Calculated properties

amorphous SiO2 with 4.1 OH per nm², reaction OH* + PhPO3H2 → C6H6O3P* + H2O (PhPO3H2 = phenylphosphonic acid), 1.45 nm² cell by HSE06-D3(BJ)//r²SCAN+rVV10 (remark: r2SCAN+rVV10 missed its lab check on barriers; one patch of a glass that a learned potential made; the slab has a lower form) -> activation barrier from the adsorbed state 0.90 eV, ΔE‡ relative to the separated reactants -0.94 eV
Si(001)-(2×1) with no spectator adsorbates around the reaction site, reaction SiH3* → SiH2* + H* (decomposition of an adsorbed fragment; the group's H moves to a surface Si atom that is bonded to its site, and its Si atom bonds to a surface Si atom that is bonded to its site) at neighbouring atoms of two dimers in one row (Si-SiH3 and Si-H), surface cell area 2.36 nm² by r²SCAN+rVV10 (remark: this method missed its lab check on barriers; a state with two lone dangling bonds may have a lower, spin-polarized form) -> activation energy 0.63 eV, ΔE‡_rev 0.83 eV